Formula  Symmetry  Case  Theory  Substitution energy [eV]
MgLaGa  No. 157  Mg-site Li, 1/9 substitution  PBEsol  0.16